Computed values

Within PBEsol ΔSCF on r2SCAN+rVV10 geometries, a Hf atom (in C8H25HfN4; bonded to 4 N, and to 2 O of the surface) of reacted Hf(NMe2)4 (turned into C8H26HfN4O (with H2O from the slab, on Ge and O)) on OH- and H-passivated Ge(100)-2×1 (one of each per dimer, OH lining one side of the row and H the other) (adsorbed at an areal density of 0.78/nm²) (remark: its lab check passed, but had no case like this; its calibration, in a metal, may not carry over; other products may be lower; less sure for a transition metal in a compound) is found to have a Hf 4f7/2 BE (vs. E_vac of the adsorbate-free surface, one-point calibration to experiment) of 19.61 eV.
A Hf atom (bonded to H, 3 N and C, and to 2 Si of the surface) of intact adsorbed HfCp(NMe2)3 on bare TiSi2 (001) substrate (C54 phase) (adsorbed at an areal density of 0.64/nm²) was studied in PBEsol ΔSCF on r2SCAN+rVV10 geometries (remark: its lab check passed, but had no case like this; the thin slab distorts; the surface is metastable, as it has a lower form; partly dissociated, with a bond stretched by over 18%; its calibration, in a metal, may not carry over; at best metastable, as a reacted form is lower; less sure for a transition metal in a compound), where its Hf 4f7/2 binding energy (referenced to the Fermi level, calibrated to one measured line) equals 15.05 eV.